Compound; Space group; Functional; Result
Cd2HfMg; P4/mmm; DFT-r2SCAN; electronic density of states near the Fermi level (within about 0.4 eV) 0.412 states/eV per atom
PtS12SnTa4; P-1; r2SCAN+D3(BJ); "electronic density of states near the Fermi level (within about 0.4 eV) 0.196 states/eV per atom; enthalpy of mixing ΔH_mix from the C2/m end members PtTa2S6 and SnTa2S6 15.46 meV per atom"